DFT results

Crystal  Space group  Case  Theory  Remark  Result
CoTa3Se6 (0001) surface  P6322  slab: large  RPBE  -  DFT-RPBE adsorption energy E_ads of H 0.18 eV; adsorption energy of OH calculated with the RPBE functional -0.36 eV; E_ads(H) − E_ads(OH) (RPBE) 0.54 eV
Ni2TiSn (110) surface  Fm-3m  -  RPBE  -  DFT-RPBE adsorption energy E_ads of H -0.72 eV; DFT-RPBE adsorption energy E_ads of N -1.39 eV; hydrogen adsorption energy minus nitrogen adsorption energy calculated with the RPBE functional 0.67 eV
cubic Pt3Al (111) surface  -  -  RPBE  -  DFT-RPBE adsorption energy E_ads of H -0.50 eV; adsorption energy of OH calculated with the RPBE functional 0.12 eV; E_ads(H) − E_ads(OH) (RPBE) -0.63 eV
Rh5CuIn6  P-3m1  (0001) surface  RPBE  -  DFT-RPBE adsorption energy E_ads of H 0.05 eV
Li2Pt3As (0001) surface  R-3m  -  RPBE  -  DFT-RPBE adsorption energy E_ads of H -0.24 eV
RhPtGe2 (011) surface  P21/m  slab: large  RPBE  -  DFT-RPBE adsorption energy E_ads of H -0.10 eV; DFT-RPBE adsorption energy E_ads of S -0.41 eV; hydrogen adsorption energy minus sulfur adsorption energy calculated with the RPBE functional 0.31 eV
NiCu2Au5 (201) surface  Pbam  -  RPBE  -  DFT-RPBE adsorption energy E_ads of H -0.14 eV; DFT-RPBE adsorption energy E_ads of S -0.96 eV; hydrogen adsorption energy minus sulfur adsorption energy calculated with the RPBE functional 0.82 eV
CrB-type nickel monoboride (111) surface  -  slab: large  RPBE  -  DFT-RPBE adsorption energy E_ads of H -0.28 eV
Ti4W8Au3  I4/mmm  (001) surface, slab: large  RPBE  -  DFT-RPBE adsorption energy E_ads of H 0.19 eV
Zr2In5Te2 (001) surface  I4/mmm  slab: large  RPBE  -  DFT-RPBE adsorption energy E_ads of H 0.41 eV; adsorption energy of CO calculated with the RPBE functional -0.62 eV; E_ads(H) − E_ads(CO) (RPBE) 1.03 eV
Rh4Pd2Pt (0001) surface  R3m  -  RPBE  -  DFT-RPBE adsorption energy E_ads of H -0.33 eV
Nb4MoGe5Sb5 (001) surface  P4/nmm  -  RPBE  -  DFT-RPBE adsorption energy E_ads of H -0.07 eV; adsorption energy of CH3 calculated with the RPBE functional 0.78 eV; E_ads(H) − E_ads(CH3) (RPBE) -0.84 eV
ordered GaAs0.25P0.75 (100) surface  P-43m  -  RPBE  -  DFT-RPBE adsorption energy E_ads of H 0.34 eV
Cr4GaB4 (001) surface  Pmmm  -  RPBE  -  DFT-RPBE adsorption energy E_ads of H -0.45 eV; DFT-RPBE adsorption energy E_ads of S -2.73 eV; hydrogen adsorption energy minus sulfur adsorption energy calculated with the RPBE functional 2.27 eV
1T-titanium ditelluride (0001) surface  P-3m1  -  RPBE  -  DFT-RPBE adsorption energy E_ads of H 0.87 eV
BaPd3Al2 (0001) surface  P6/mmm  -  RPBE  -  DFT-RPBE adsorption energy E_ads of H -0.20 eV
Mo3N2 (0001) surface  P63/mmc  slab: large  RPBE  -  DFT-RPBE adsorption energy E_ads of H -0.70 eV; DFT-RPBE adsorption energy E_ads of N -1.13 eV; hydrogen adsorption energy minus nitrogen adsorption energy calculated with the RPBE functional 0.43 eV
Sc5Se6S2 (001) surface  P21  -  RPBE  -  DFT-RPBE adsorption energy E_ads of H 0.23 eV; adsorption energy of OH calculated with the RPBE functional -0.06 eV; E_ads(H) − E_ads(OH) (RPBE) 0.30 eV
CsPd15BS2 (001) surface  P1  -  RPBE  -  DFT-RPBE adsorption energy E_ads of H 0.01 eV
Pd2ZnSi  P21  -  RPBE  -  DFT-RPBE adsorption energy E_ads of H 0.15 eV; adsorption energy of CO calculated with the RPBE functional -0.78 eV
Zr5TaC6  C2/m  slab: large  RPBE  -  DFT-RPBE adsorption energy E_ads of H -0.25 eV
TiCoGe (101) surface  Pnma  slab: large  RPBE  -  DFT-RPBE adsorption energy E_ads of H -0.83 eV; DFT-RPBE adsorption energy E_ads of N -1.38 eV; hydrogen adsorption energy minus nitrogen adsorption energy calculated with the RPBE functional 0.55 eV
Ir3Si (131) surface  Cmcm  -  RPBE  -  DFT-RPBE adsorption energy E_ads of H -0.79 eV; adsorption energy of OH calculated with the RPBE functional -0.53 eV; E_ads(H) − E_ads(OH) (RPBE) -0.26 eV
Ni2Cu49Ge6 (0001) surface  R-3  -  RPBE  -  DFT-RPBE adsorption energy E_ads of H -0.11 eV; adsorption energy of OH calculated with the RPBE functional 0.22 eV; E_ads(H) − E_ads(OH) (RPBE) -0.33 eV
MoCu2Zn6Sn7As16  P-4  (101) surface  RPBE  relaxed again to a volume 9% larger than its try's  DFT-RPBE adsorption energy E_ads of H -0.62 eV
Cu6GaGe  P4/mmm  (112) surface  RPBE  -  DFT-RPBE adsorption energy E_ads of H -0.17 eV; DFT-RPBE adsorption energy E_ads of S -0.93 eV; hydrogen adsorption energy minus sulfur adsorption energy calculated with the RPBE functional 0.76 eV
Zr4Pt13Au3 (0001) surface  P-3m1  -  RPBE  -  DFT-RPBE adsorption energy E_ads of H -0.17 eV
Zr2W7Cu3 (001) surface  P4/mmm  slab: large  RPBE  -  DFT-RPBE adsorption energy E_ads of H -0.35 eV; DFT-RPBE adsorption energy E_ads of N -0.86 eV; hydrogen adsorption energy minus nitrogen adsorption energy calculated with the RPBE functional 0.51 eV
CeCo2P2 (103) surface  I4/mmm  -  RPBE  -  DFT-RPBE adsorption energy E_ads of H 0.13 eV; DFT-RPBE adsorption energy E_ads of N -0.45 eV; hydrogen adsorption energy minus nitrogen adsorption energy calculated with the RPBE functional 0.58 eV
titanium diantimonide (112) surface  I4/mcm  slab: large  RPBE  -  DFT-RPBE adsorption energy E_ads of H 0.20 eV
Li2NiZnSb2 (101) surface  I-42d  -  RPBE  -  DFT-RPBE adsorption energy E_ads of H -0.40 eV
orthorhombic copper germanium selenide (010) surface  -  -  RPBE  -  DFT-RPBE adsorption energy E_ads of H 0.44 eV